| formula | space group | theory | remark | result |
|---|---|---|---|---|
| Sr₂Ir | Fm3̄m, cubic | r2SCAN | - | reflectance at 589 nm 37.94 %; refractive index at 589 nm 2.004; extinction coefficient at 589 nm 1.973; refractive index at 193 nm 1.416; extinction coefficient at 193 nm 1.713 |
| Pb₅C₃Ge₂ | P3m1, trigonal | r2SCAN | - | volume 23.7 Å³/atom |
| RbMgAs | P4/nmm, tetragonal | PBEsol | - | mean electron mass 0.13 m_e |
| BaMnSb | P4/nmm, tetragonal | PBEsol+DMFT | not the ground state | largest lasting moment of a d shell in the paramagnet 3.647 μB; largest instantaneous moment of a d shell 3.731 μB |